r2SCAN predicts that a Ga atom (bonded to 5 O; 3.25 Å from the defect) at interstitial H (charge -1; as a hydroxyl; nearest metals Zn at 2.3 Å, Zn at 2.5 Å, Zn at 2.6 Å, In at 2.7 Å and Ga at 3.3 Å) in amorphous InGaZnO4 (remark: such values missed their lab check; a learned potential made the glass; it may ionize in a larger cell; metals trap two of the electrons, and in HSE06 such forms are almost never as stable as charge +1) has a C_Q(⁷¹Ga) of 11.3 MHz and an EFG asymmetry parameter η of 0.72.